At the HSE06 level, free-standing 2H-MoTe2 monolayer containing Nb_Mo beside V_Te (remark: the carrier is lower when delocalised; such values missed their lab check) shows a transition level above valence band (+1/0) of -0.22 eV, a transition level below conduction band (+1/0) of 1.79 eV and a transition level relative to the vacuum level (+1/0) of -5.43 eV. According to r2SCAN+rVV10 + SOC, free-standing Janus MoSSe ML (2H) containing P at one Se site (remark: such values missed their lab check) has a transition level above valence band (+1/0) of -0.34 eV, a transition level below conduction band (+1/0) of 1.94 eV, a transition level relative to the vacuum level (+1/0) of -6.15 eV, a transition level above valence band (0/-1) of 0.47 eV, a transition level below conduction band (0/-1) of 1.13 eV and a transition level relative to the vacuum level (0/-1) of -5.35 eV.